First-principles data

DFT (r2SCAN) run on AlGa3N2Sb2 (R3m, no. 160) finished: volume = 18.2 Å³/atom
DFT (r2SCAN) run on MnPt5 (Cmmm) finished: volume = 15.1 Å³/atom
DFT (PBEsol) run on Cs2Sr2BiAs (P4mm) finished: volume = 44.1 Å³/atom
MACE-MPA-0 (machine-learned potential) run on NiAs-type barium oxide (P63/mmc, no. 194) finished: volume = 21.6 Å³/atom
DFT (LDA) run on Zr3Ti3Ge2Si (P-62m) finished: volume = 17.0 Å³/atom
vdW-DF-cx run on AuV2Ti (F-43m, no. 216) finished: volume = 14.7 Å³/atom
WC run on Zn3CdO4 (R-3m, no. 166) finished: volume = 10.4 Å³/atom
rVV10 run on PtSnS2Se2 (P-3m1, no. 164), biaxially strained by -2% in the (0001) plane finished: volume = 22.7 Å³/atom